DFT results

Task: estimate the r2SCAN+rVV10 shifted to the HSE06 gap result for C14H12InN5O8 (Aea2).
Answer: refractive index na at 589 nm 1.70, refractive index n along [010] at λ = 589 nm 1.73 and refractive index for 589 nm light polarised parallel to the c-axis 1.73